Calculated properties

chalcopyrite CdGeAs2 (110) surface in I-42d, #122, 8.6 Å slab / PW91 (remark: doubtful: it includes the strain energy of another functional's geometry) / γ_surf 0.5 J m⁻²
Ru2P (010) surface in Pnma, #62, 7.7 Å slab / GGA-PBE (remark: doubtful: it includes the strain energy of another functional's geometry) / γ_surf 2.0 J m⁻²
Ni6AuCu2Sn3 in P-3m1, (10-10) surface, 10.9 Å film / r2SCAN+rVV10 (remark: doubtful: it includes the strain energy of another functional's geometry) / γ_surf 1.8 J m⁻²
3R-CuInO2 (11-20) surface, 9.9 Å slab / r²SCAN / γ_surf 1.1 J m⁻²